{"compound": "native-oxide model for ruthenium consisting of a disordered RuO₂ layer on Ru(0001) with 3.8 OH per square nanometre", "system": "bis(tert-butylimido)bis(dimethylamido)molybdenum adsorbed, 1.57 nm² cell", "method": "r2SCAN+rVV10", "remark": "includes a change of the surface's moments; one patch of a glass that a learned potential made", "shortest Mo–O distance between the molecule and the surface (Mo in the molecule, O in the surface) [Å]": 2.05, "shortest N–Ru distance between the molecule and the surface (N in the molecule, Ru in the surface) [Å]": 2.07, "shortest N–H distance between the molecule and the surface (N in the molecule, H in the surface) [Å]": 1.62, "maximum fractional increase in the molecule's Mo-N bond length upon adsorption [%]": 10, "total Bader charge of the adsorbed molecule [e]": 0.50}
{"compound": "amorphous MoO₃, OH coverage 4.1 nm⁻² (native MoOx model)", "system": "bis(ethylbenzene)molybdenum adsorbed, 1.46 nm² cell", "method": "r2SCAN+rVV10", "remark": "one patch of a glass that a learned potential made", "shortest Mo–O distance between the molecule and the surface (Mo in the molecule, O in the surface) [Å]": 2.09, "maximum fractional increase in the molecule's Mo-C bond length upon adsorption [%]": 5, "total Bader charge of the adsorbed molecule [e]": 1.73}
{"compound": "Si0.5Ge0.5(100), with OH on each dimer's Si and H on its Ge, on alternate sides of the row", "system": "MoO2Cl2 adsorbed on a full inhibitor layer of (dimethylamino)trimethylsilane (bound by SiMe3(NMe2) + H* → SiC3H9* + C2H7N; 3.3 per nm²), less one molecule per cell,, 1.22 nm² cell", "method": "r2SCAN+rVV10", "remark": "one random arrangement of the alloy", "shortest Mo–O distance between the molecule and the surface (Mo in the molecule, O in the surface) [Å]": 2.31, "Mo height of the precursor above the pristine layer's top heavy atom [Å]": -0.8}
{"compound": "GaN(0001), with OH on three in four of the top Ga atoms and H2O on the rest", "system": "MoO2Cl2 adsorbed, 1.05 nm² cell", "method": "r2SCAN+rVV10", "remark": "includes a rearrangement of the surface; the polar slab has an unscreened field; the slab has a lower form", "shortest Mo–O distance between the molecule and the surface (Mo in the molecule, O in the surface) [Å]": 1.80, "shortest O–Ga distance between the molecule and the surface (O in the molecule, Ga in the surface) [Å]": 1.88, "shortest Cl–H distance between the molecule and the surface (Cl in the molecule, H in the surface) [Å]": 2.08, "maximum fractional increase in the molecule's Mo-Cl bond length upon adsorption [%]": 11, "total Bader charge of the adsorbed molecule [e]": -0.48}
{"compound": "a-Al₂O₃ slab with 7.2 surface OH per nm²", "system": "MoO2Cl2 adsorbed on a full inhibitor layer of butylsilane (bound by SiH3(nBu) + H* → SiC4H11* + H2; 2.7 per nm²), less one molecule per cell,, 1.11 nm² cell", "method": "r2SCAN+rVV10", "remark": "one patch of a glass that a learned potential made; the slab has a lower form", "shortest Mo–O distance between the molecule and the surface (Mo in the molecule, O in the surface) [Å]": 2.26, "Mo height of the precursor above the pristine layer's top heavy atom [Å]": -0.3, "total Bader charge of the adsorbed molecule [e]": -0.12}
{"compound": "OH-terminated hexagonal La₂O₃(0001) at a coverage of 10.0 OH nm⁻²", "system": "MoO2Cl2 adsorbed on a full inhibitor layer of aniline (bound by aniline + OH* → C6H6N* + H2O; 3.3 per nm²), less one molecule per cell,, 1.20 nm² cell", "method": "r2SCAN+rVV10", "remark": "the slab has a lower form; the surface has many forms, and lower ones may exist", "shortest Mo–O distance between the molecule and the surface (Mo in the molecule, O in the surface) [Å]": 2.19, "shortest O–La distance between the molecule and the surface (O in the molecule, La in the surface) [Å]": 2.51, "minimum Mo(molecule)–N(inhibitor) distance [Å]": 2.15, "Mo height of the precursor above the pristine layer's top heavy atom [Å]": -1.9, "total Bader charge of the adsorbed molecule [e]": -0.40}